Simulation summary

| compound | theory | remark | result |
|---|---|---|---|
| amorphous indium gallium zinc oxide (In:Ga:Zn = 1:2:1 in atomic ratio) with interstitial hydrogen | r2SCAN | a learned potential made the glass; not checked against measurements; the RPA puts such levels lower in energy | σ[ε(+1/-1)] over sites (q = -1: hydride only) 0.24 eV |
| amorphous indium gallium zinc oxide (In:Ga:Zn = 1:3:6 in atomic ratio) with interstitial hydrogen | HISS | a learned potential made the glass; not checked against measurements | σ[ε(+1/-1)] over sites (q = -1: hydride only) 0.23 eV |
| interstitial H in amorphous InGaZnO4 (cooled at 3 K/ps) | r2SCAN | a learned potential made the glass; not checked against measurements; the RPA puts such levels lower in energy; some of its traps are shallow in r2SCAN, and may ionise in a larger cell | transition energy E(+1/-1), standard deviation over sites 0.17 eV; std. dev. of ε(+1/-1) across sites, each charge state taken after any hop to lower energy 0.17 eV |
| O-site N dopant in amorphous InGaZnO (In/Ga/Zn = 1/1/2) | HISS | a learned potential made the glass; not checked against measurements, and a related check on crystals missed | transition energy E(+1/-1), standard deviation over sites 0.35 eV; standard deviation across defect sites of the +1/-1 thermodynamic transition level measured from the valence band edge 0.34 eV |